First-principles data

* O3 adsorbed on InP(100)-(2×2), ending in P dimers with one H each, molecularly adsorbed at 0.72 per nm²: ωB97M-V//r²SCAN+rVV10 (remark: not checked against measurements; at best metastable, as a reacted form is lower in r2SCAN+rVV10; a bond of the surface opens) adsorption energy (negative if bound) -3.02 eV
* post-reactive complex for InF3 + BBr3 → InBrF2 + BBr2F (ligand exchange, gas phase), total electron spin 0: r²SCAN-D4//ωB97X-D3(BJ) (remark: not checked against measurements) enthalpy at 298 K relative to the separated reactants -224.6 kJ/mol
* rutile TiO2, Ga–H complex (Ga_Ti–H_i), charge -1, spin 1/2, about C1 symmetry, nucleus: O with 3 Ti at 1.89 to 2.04 Å, 2.04 Å from the atom with the most spin: DD-PBE0 on HSE06 geometries isotropic ¹⁷O hyperfine coupling a 4.83 MHz, axial ¹⁷O hyperfine coupling b (A∥ = a + 2b) -2.18 MHz, quadrupole coupling eQVzz/h of ¹⁷O 1.22 MHz, net spin on the atom (in its Voronoi cell) 0.013 electrons
* monoclinic ZrO2 in P21/c, Ca on Zr's site next to interstitial H, charge -1, atom: O with 3 Zr at 2.10 to 2.21 Å and 1 Ca at 2.29 Å, 2.3 Å from the defect: DFT-r2SCAN Bader charge of O (ground state) -1.36 e, change in the Bader charge of O (from the perfect crystal) 0.00 e
* Zn3MgSe4 in P-43m, Mg-site Co (CoMg), ordered alloy, under the most favorable growth conditions for the defect, Δμ_Co = -0.13 eV and Δμ_Mg = -2.42 eV relative to the elemental phases: r²SCAN with HSE06 band edges (remark: not checked against measurements) formation energy with Fermi level at valence band top (charge 0) -0.03 eV, formation energy with Fermi level at valence band top (charge -1) 2.46 eV, formation energy with Fermi level in mid gap -0.03 eV
* ZrHfO4 in Pc, Hf-site Sr (SrHf), polar orthorhombic phase, alternating Hf/Zr (001) layers, charge state 0: DFT-r2SCAN (remark: such values missed their lab check, which had only other elements) initial-state Zr 3d binding-energy shift from the perfect crystal (mean over 2 atoms 3.6 Å from the defect's centre, the lower in value of 2 sorts there) -0.26 eV, initial-state Zr 3d binding-energy shift from the perfect crystal (mean over 2 atoms 3.6 Å from the defect's centre, the higher in value of 2 sorts there) -0.12 eV
* reaction AlH2(acac)* → AlH(acac)* + H* on Al/Cu-terminated η2-CuAl(001) (axes b < c < a), acac: acetylacetonate: harmonic transition-state theory on RPBE//rev-vdW-DF2 log10 of the forward rate constant in s⁻¹ (200 °C) 7.9, log10 of the forward rate constant in s⁻¹ (300 °C) 8.9, log10 of the forward rate constant in s⁻¹ (400 °C) 9.5, log10 of the backward rate constant in s⁻¹ (300 °C, per site at unit coverages) 8.6, log10 of the reaction probability per collision from the gas (300 °C) -1.8
* ferroelectric orthorhombic HfO2, Ti–Zr complex (TiHf–ZrHf), q = -1, S = 1/2, approximately C1 symmetry: DD-PBE0 on HSE06 geometries (remark: the electron may be partly the host's own) net spin on all the Hf atoms 0.01 electrons, net spin on all the O atoms 0.08 electrons, net spin on all the Ti atoms 0.91 electrons, net spin on all the Zr atoms 0.01 electrons
* Ge(110), with one H on each top Ge atom, etch step (*Ge)(*GeH)2Ge• + CF4(g) → (*Ge)(*GeH)2GeF + CF3(g) (the dangling bond taking F from CF4), 1.36 nm² cell: HSE06-D3(BJ)//r²SCAN+rVV10 with a ωB97M-V cluster correction (remark: not checked against measurements) adsorption energy before reaction (negative if bound) -0.12 eV, reaction energy (from the separated reactants to the separated products) 0.78 eV, reaction energy (from the separated reactants to the adsorbed products, before desorption) 0.63 eV, desorption energy of the gaseous product 0.15 eV
* carbon interstitial near the heterointerface of an amorphous Al2O3 film on amorphous InGaZn4O7, 0.1 Å into the amorphous Al2O3 from interface 2, bonded to 2 O + 1 Zn at charge +3, bonded to 1 Ga + 1 O + 1 Zn at charge 0: DFT-HSE06 (remark: one site in one model; one charge is only metastable; includes a wider rearrangement of the stack; this method missed its lab check) transition level above valence band of amorphous InGaZn4O7 (+1/0) 2.82 eV, transition level below conduction band of amorphous InGaZn4O7 (+1/0) -0.35 eV, transition level above valence band of amorphous Al2O3 (+1/0) 2.92 eV, transition level below conduction band of amorphous Al2O3 (+1/0) 2.51 eV
* Mo(110) with one threefold-site O atom per two top-layer Mo atoms (2×1 periodicity), Cl atom (bonded to Mo, and to 2 Mo of the surface) of intact adsorbed MoOCl4, coverage 0.89 × 10¹⁴ cm⁻²: RPBE ΔSCF on r²SCAN+rVV10 geometries (remark: not checked against measurements; partly dissociated, with a bond stretched by over 18%; at best metastable, as a reacted form is lower) core-level Cl 2p3/2 binding-energy shift (relative to Cl bonded to Mo in gaseous MoOCl4, after adding the adsorbate-free surface's work function) -1.98 eV
* amorphous Al2O3 on amorphous In3GaZn2O8, O atom (bonded to 2 Al at 1.72 to 1.73 Å and 1 In at 2.24 Å; 2.9 Å from the defect's centre; 0.6 Å into the amorphous In3GaZn2O8 from the interface) at an O vacancy (charge 0; 1.2 Å into the amorphous Al2O3 from the interface) in a stack: PBEsol ΔSCF on HSE06 geometries (remark: atoms' shifts narrowly missed their lab check; one small model of the interface) core-level O 1s binding-energy shift (relative to the mean line inside the amorphous In3GaZn2O8 without the defect) 0.03 eV, initial-state part of the O 1s shift (relative to the mean line inside the amorphous In3GaZn2O8 without the defect) -0.85 eV, final-state (screening) part of the O 1s shift (relative to the mean line inside the amorphous In3GaZn2O8 without the defect) 0.88 eV
* W2N in I41/amd, self-supporting film (orientation (001), thickness 1.18 nm), 18 atomic layers, both faces W-terminated and cut 0.14 Å above the next N layer, T = 300 K, current along the more conductive in-plane <100> axis: DFT-r2SCAN (remark: not checked against measurements) ballistic conductance per width 12.0 G₀/nm, ballistic conductance per cross-sectional area 0.790 ×10¹⁵ S/m², ratio to the bulk's ballistic conductance per area 0.899, ratio to the bulk's conductivity (at the same constant relaxation time) 0.755
* non-crystalline GeS2, reaction Ge-S + HCl → Ge-Cl + H-S of one molecule with one Ge-S bond, one site chosen for a low-lying TS, d(Ge–S) = 2.34 Å, ∠Ge–S–Ge = 83°, 2 S on the attacked Ge, 2 Ge on the leaving S: transition-state theory on r²SCAN+rVV10 (remark: not checked against measurements; a learned potential made the glass; no tunnelling or back reaction) log10 of the prefactor in s⁻¹ (including the zero-point term, 25 °C) 13.6, log10 of the rate constant in s⁻¹ (once the molecule is beside the bond, 400 °C) 11.6, log10 of the rate per bond in s⁻¹ (in equilibrium with the gas at 1 bar, 400 °C) 4.9, log10 of the prefactor in s⁻¹ (including the zero-point term, 400 °C) 13.0, log10 of the rate constant in s⁻¹ (once the molecule is beside the bond, 900 °C) 12.0, log10 of the rate per bond in s⁻¹ (in equilibrium with the gas at 1 bar, 900 °C) 5.4
* dimerized Si(100) (2×1) fully covered by OH/H pairs, one per dimer, with the OH groups in line along one side of the row, N atom (in a molecule with no bond to the surface; bonded to 2 C; accepting an H bond from O) of intact adsorbed imidazole, coverage 0.85 × 10¹⁴ cm⁻²: PBEsol ΔSCF on r²SCAN+rVV10 geometries (remark: the surface is metastable, as it has a lower form) core-level N 1s binding energy (from the vacuum level of the adsorbate-free surface, calibrated to one measured line) 404.28 eV
* amorphous In-Zn-O with In:Zn = 2:1, hydroxyl's O at interstitial H (charge +1): LAK with a full core hole on r²SCAN geometries (remark: such values missed their lab check; a learned potential made the glass; some sites aren't minima in HSE06; some sites include a lasting rearrangement of the glass) shift of the onset of the O K-edge absorption (relative to the same atom without the defect, mean over the 10 sites where it's bonded to 3 In) 2.07 eV, shift of the onset of the O K-edge absorption (relative to the same atom without the defect, mean over the 3 sites where it's bonded to 1 In and 1 Zn) 1.65 eV, shift of the onset of the O K-edge absorption (relative to the same atom without the defect, mean over the 4 sites where it's bonded to 1 In and 2 Zn) 1.80 eV, shift of the centroid of the O K-edge absorption (relative to the same atom without the defect, mean over 32 sites) 1.04 eV, shift of the centroid of the O K-edge absorption (relative to the same atom without the defect, lowest of 32 sites) 0.69 eV, shift of the centroid of the O K-edge absorption (relative to the same atom without the defect, highest of 32 sites) 1.65 eV
* B3 AlAs, Al-site La (LaAl), zero net charge: HSE06 (partly with r²SCAN force constants) + T-matrix (remark: not checked against measurements; from a small supercell, whose images affect the defect strongly) lowest resonant phonon-scattering frequency (sharp or broad, from the scattering phase shifts) 1.1 THz
* magnesium interstitial in amorphous Ga2O3, q = +2 e, averaged over the simulation cells: DFT-r2SCAN (remark: not checked against measurements; a learned potential made the glass; a lower path may be missing) barrier to migrate 10 Å from its lowest site 2.85 eV
* wurtzite AlN in P63mc, Mg on Al's site next to Si on Al's site, charge 0, C1 symmetry: HSE06 at r²SCAN's lattice mean distance from Si to 4 N neighbours (for the defect's Si) 1.771 Å
* Si2CN4 in Aea2, Si-site Zr (ZrSi): DD-RSH-CAM (remark: this charge state isn't settled) distance from the Zr atom to its nearest neighbour, N (charge -2) 2.08 Å, displacement of the Zr atom from the lattice site (charge -2) 0.65 Å, distance from the Zr atom to its nearest neighbour, N (charge -3) 2.05 Å, displacement of the Zr atom from the lattice site (charge -3) 0.50 Å
* ZnMgSe2 in P-4m2, Mg-site P (PMg), atomically ordered alloy, each species in equilibrium with its pure elemental phase: r²SCAN+rVV10 with HSE06 band edges (remark: not checked against measurements) formation energy with Fermi level in mid gap 4.69 eV, most stable charge with Fermi level in mid gap 1 e
* clean TiC(100) surface, ordered monolayer of the phosphonic acid C8H19O3P (R-PO(OH)2 → RPO3H* + ½ H2, R = octyl), areal density 3.06 nm⁻², 2-molecule supercell: BEEF-vdW on rev-vdW-DF2 geometries (remark: this kind of calculation missed its lab check; such changes were mostly too negative) change in work function on coating -0.11 eV
* amorphous phase of In-Ga-Zn-O with 2:1:3 cation stoichiometry, O atom (of those within 4 Å) whose 1s level changes most at interstitial H (charge -1): HSE06 on r²SCAN geometries (remark: such values missed their lab check; a learned potential made the glass; some sites aren't minima in HSE06; some sites include a lasting rearrangement of the glass; most sites probably have a lower form) size of the quadrupole coupling C_Q of ¹⁷O (mean over the 3 sites where it's bonded to 2 In and 1 Zn) 4.00 MHz, size of the quadrupole coupling C_Q of ¹⁷O (mean over the 3 sites where it's bonded to 1 In, 1 Ga and 1 Zn) 4.83 MHz, size of the quadrupole coupling C_Q of ¹⁷O (mean over the 3 sites where it's bonded to 1 In, 1 Ga and 2 Zn) 3.41 MHz, size of the quadrupole coupling C_Q of ¹⁷O (mean over the 3 sites where it's bonded to 1 In and 3 Zn) 1.71 MHz
* zinc-blende GaAs in F-43m, interstitial W, net spin 2 μB at charge +2 and 1 μB at charge +1: DD-r²SCAN (remark: from an extrapolated curve; such barriers missed their lab check, and real ones can be far lower) classical capture barrier from the configuration-coordinate curves (electron capture at charge +2) 0.73 eV, classical capture barrier from the configuration-coordinate curves (hole capture at charge +1) 0.14 eV